[GGA-PBEsol] magnesium- and tantalum-codoped wurtzite AlN, with 25% and 12.5% of cation sites occupied, respectively, (0001) film at -1% biaxial strain, one quasi-random Al30Mg12Ta6N48 cell, single domain (remark: not checked against measurements): piezoelectric constant e33 = 1.84 C/m², piezoelectric constant e31 = -0.63 C/m², piezoelectric constant e15 = -0.37 C/m², effective thin-film piezoelectric coefficient e31,f = -1.49 C/m²
[BEEF-vdW on rescaled rev-vdW-DF2 geometries] W substituting for one Pt atom at a depth of 1.0 Å in Si-terminated PtSi(011), axes b < a < c (remark: the same calculation in rev-vdW-DF2 missed its lab check on pure metals): reaction energy ΔE for host + W(s) → W-substituted host + Pt(s) = 2.07 eV, segregation energy relative to the equivalent site 4.0 Å below the surface (negative if this site is favored) = 0.65 eV
[PBEsol ΔSCF on r2SCAN+rVV10 geometries] bare TiN(100), surface Ti atom (bonded to 5 N, and to O of the adsorbate; 0.1 Å below the adsorbate-free surface's top heavy atom; one of 2 alike) beside intact adsorbed tBuCOOH, coverage 0.86 per nm² (remark: its lab check passed, but had no case like this; at best metastable, as a reacted form is lower): ΔBE(Ti 2p3/2) vs. the substrate peak = 0.06 eV
[PBE0-D3(BJ)] gaseous B(NMe2)(OH)2: B-L bond length (L bound through N) = 1.414 Å, B-L bond length (L bound through O) = 1.376 Å, IAO atomic charge at the B center = 0.61 e, central-atom B charge from Bader charge analysis = 2.34 e
[r²SCAN] m-phase HfO2(010) film between TiN(001) contacts with 3.7 added oxygen atoms per square nanometer, added F atom (bonded to 2 Hf at 2.02 to 2.10 Å with an angle of 108°; 2.6 Å into the monoclinic HfO2(010) from the electrode's outer plane) at interstitial F (2.6 Å into the monoclinic HfO2(010) from the electrode's outer plane) in a stack (remark: one small model of the interface; includes a wider rearrangement of the stack): net atomic charge of F from Bader analysis of the ground state = -0.77 e, electron gain Δn at the core-hole site (bands within ~1 eV of EF) = 0.00
[PBE0-D3(BJ)//ωB97X-D3(BJ)] the gas-phase dissociative electron attachment e⁻ + CH3Cl → CH2Cl⁻ + H (remark: not checked against measurements): thermochemical reaction threshold ΔE(0 K) = 3.56 eV
[r²SCAN] interstitial hydrogen in low-density amorphous InGaZnO4 (5.24 g/cm³), mean over samples, Fermi level at the conduction band minimum, against ½H2 (remark: a learned potential made the glass; the activation energy is too high, to judge by measurements): E_f + Em (lowest formation energy, long-range migration barrier), q = +1 = 0.16 eV
[PBEsol (partly with r2SCAN force constants) + T-matrix and Boltzmann transport] zinc-blende GeSi, Pt dopant on a Ge site (Pt_Ge), ordered model, neutral (remark: the same calculation in r2SCAN missed its lab check; rough, as its electronic state depends on the k-points; the real, disordered material conducts heat much less well; rough, as an atom is too loosely held to be harmonic; the force constants are rough): lattice contribution to the thermal conductivity at 300 K with 1 × 10¹⁷ defects per cm³ = 104 W/(m K), lattice thermal conductivity at 300 K for a defect concentration of 1 × 10¹⁸ cm⁻³ = 92.2 W/(m K), 300 K lattice thermal conductivity at a defect density of 1E19 cm-3 = 56.8 W/(m K), 300 K lattice thermal conductivity at a defect density of 1E20 cm-3 = 17.8 W/(m K), lattice thermal conductivity κL (300 K, 1e21 defects/cm³) = 3.25 W/(m K)
[GGA-PBEsol] hcp Ru (space group P63/mmc), Ta on Ru's site (remark: this method missed its lab check): lowest eigenvalue of the elastic dipole tensor (positive for lattice expansion) = 7.9 eV, second-largest principal component of the elastic dipole tensor (positive if the defect expands the lattice) = 7.9 eV, elastic dipole tensor, max. principal value (> 0 for expansion) = 10.3 eV
[DD-RSH-CAM] diamond cubic Si (space group Fd-3m), Ag on Si's site: shortest Ag–Si separation, defect charge +1 = 2.43 Å, Ag off-site displacement, q = +1 = 0.18 Å, shortest Ag–Si separation, defect charge 0 = 2.41 Å, Ag off-site displacement, q = 0 = 0.12 Å, shortest Ag–Si separation, defect charge -1 = 2.39 Å, Ag off-site displacement, q = -1 = 0.07 Å
[ωB97M-V without VV10//ωB97X-D3(BJ)] gaseous IrHCl2, name: dichlorohydridoiridium (remark: not checked against measurements): rotationally averaged electronic polarisability in the static limit = 10.5 Å3
[transition-state theory on r2SCAN+rVV10] a-SiO2 with an OH site density of 4.1 sites/nm², reaction O-H* + MoO2Cl2 → O-MoO2Cl* + HCl at a full inhibitor layer of trimethoxy(phenyl)silane (bound by SiPh(OMe)3 + H* → SiC8H11O2* + CH4O; 2.1 per nm²), 1.45 nm² cell, gas at 10 Pa (remark: not checked against measurements; one patch of a glass that a learned potential made; the slab has a lower form; with estimated vibrations): log10 of the net rate per site in s⁻¹ at 250 °C, for this reaction in the absence of competing ones = 1.6, log10 of the net rate per site in s⁻¹ at 400 °C, for this reaction in the absence of competing ones = 1.0, log10 of the net rate per site in s⁻¹ at 550 °C, for this reaction in the absence of competing ones = 0.7
[r²SCAN] amorphous gallium zinc oxide with an atomic Ga:Zn ratio of 5:1, Ga atom (bonded to 4 O; 3.06 Å from the defect) at interstitial H (charge +1; as a hydroxyl; nearest metals Ga at 2.4 Å, Zn at 2.4 Å, Ga at 2.6 Å, Ga at 3.1 Å and Ga at 3.2 Å) (remark: not checked against measurements; a learned potential made the glass; without the cell's charged background, about 0.2 eV higher per unit of positive charge; with the core hole its sign may differ): initial-state ΔBE(Ga 1s) vs. the Ga mean in the defect-free film = 0.20 eV, initial-state Ga 1s core-level binding energy shift relative to the same atom in the defect-free structure = 0.18 eV
[rev-vdW-DF2] Si-terminated C54-TiSi2(111) with one outermost-layer Si atom replaced by N, axes a < b < c, N relaxes off the site (remark: this method missed its lab check on pure metals; the clean surface is partly reconstructed): formation energy of substitutional N at the Si site relative to NH3(g) − 3/2 H2(g) and Si(s) = 0.36 eV
[ωB97M-V/SMD//B3LYP-D4] hydrolytic cleavage of the gallium–phosphorus bond of the GaP model compound Ga(OH)2(H2O)-PH2 facilitated by aqueous NH3, 3 further explicit waters, etchant at 1 mol/L, hydrolysis (remark: this method missed its lab check; the metal has fewer neighbors than in many solids, so may react far more easily than its film; the metal may hold too few waters; ωB97M-V's barriers on metals are below measured ones): activation free energy at 25 °C (largest rise from the reactants or any earlier minimum) = 79.5 kJ/mol, base-10 logarithm of the per-bond Eyring rate in s⁻¹ at 25 °C and an etchant concentration of 1 mol L⁻¹ = -1.1
[r2SCAN-D4//ωB97X-D3(BJ)] gas-phase dissociative ionization e⁻ + RhCp(C2Me2) → Rh(C2Me2) + Cp⁺ + 2 e⁻, C2Me2: 2-butyne (remark: not checked against measurements): thermochemical reaction threshold ΔE(0 K) = 12.02 eV